Calculated properties

Cs2U2O7 (space group C2/m), neutral missing oxygen atom (VO) (4-fold site), pure-element reservoirs, 33-atom supercell
functional: DFT-PBEsol
formation energy E_f: 4.22 eV

AgIn8(101) slab (space group I4/mmm), t_film = 8.2 Å
functional: DFT (r2SCAN)
remark: doubtful: the cells may differ in a second way, such as a distortion that only some of them made, so their differences needn't come from the stated change
γ_surf: 0.35 J/m2

Co3Si(010) slab (space group Cmcm), t_film = 11.0 Å
functional: DFT (LDA)
total magnetic moment per atom: 0.71 μB/atom

YZrB4 (space group P6/mmm), (11-20) surface, 4.8 Å film
functional: PET-MAD-S 1.6 (machine-learned potential)
γ_surf: 2.75 J/m2

YNi3AlB (space group P6/mmm)
functional: HSE03
DOS within ~0.4 eV of EF: 0.472 states/eV per atom

TiTaRuCo (space group Pmmm), cobalt-site iron (FeCo), substitution level 1/8
functional: DFT (r2SCAN)
a-axis length: 3.071 Å
unit-cell edge length b: 4.349 Å
c-axis length: 4.380 Å
mean dopant-site bond length (CN = 8): 2.661 Å
relative change in volume per atom: -0.075 %

Ba3Fe2AlO9 (space group P-3m1), Sr substituting for Ba (site 2 of 2), 1 in 9
functional: DFT (LDA)
remark: doubtful: it includes the strain energy of another functional's geometry
ΔE_sub: 0.04 eV

Y3MnAl3Si2 (space group P-62m), (10-10) surface, 17.7 Å film
functional: DFT-PBEsol
remark: not the ground state
total magnetic moment per atom: 0.25 μB/atom